According to r2SCAN+SOC, Zn4SeS2Te in Cm (remark: doubtful: it includes the strain energy of another functional's geometry) has a heat of formation of -0.79 eV atom⁻¹.